Simulation summary

| compound | system | functional | remark | quadrupole coupling C_Q of ¹⁷O [MHz] |
|---|---|---|---|---|
| amorphous InGaZnO4 (cooled at 3 K/ps) | O atom (bonded to 1 In, 1 Ga and 1 Zn; to 1 In, 1 Ga and 2 Zn without the defect; 3.78 Å from the defect) at interstitial H (charge +1; as a hydroxyl; nearest metals Zn at 2.4 Å, Zn at 2.5 Å, In at 2.7 Å, Ga at 2.7 Å and Zn at 2.8 Å) | HSE06 on r2SCAN geometries | such values missed their lab check; a learned potential made the glass; includes a lasting rearrangement of the glass | 4.07 |
| amorphous In-Ga-Zn oxide (In:Ga:Zn = 1:1:2) | O atom (bonded to 2 In, 1 Ga and 1 Zn; 3.10 Å from the defect) at interstitial H (charge +1; as a hydroxyl; nearest metals In at 2.5 Å, Zn at 2.5 Å, In at 2.7 Å, In at 2.7 Å and Zn at 2.7 Å) | HSE06 on r2SCAN geometries | such values missed their lab check; a learned potential made the glass | 3.31 |
| amorphous mixed oxide of indium, gallium and zinc in the atomic proportions 4:2:3 | O atom (bonded to 3 In and 1 Zn; 3.31 Å from the defect) at an O vacancy (charge 0; the missing O was bonded to 4 In; nearest metals In at 2.2 Å, In at 2.2 Å, In at 2.4 Å, In at 2.4 Å and In at 3.1 Å) | LAK on r2SCAN geometries | such values missed their lab check; a learned potential made the glass | 2.28 |
| amorphous Ga₂O₃ | O atom (bonded to 3 Ga at 1.83 to 2.19 Å) (the lower in coupling of 2 such), defect-free, quenched sample 3 | r2SCAN with semicore states | such values missed their lab check; a learned potential made the glass | 4.38 |